Computed values

* rhombohedral Ni2Y2Ca in R-3m: DFT-r2SCAN volume 26.9 Å³ per atom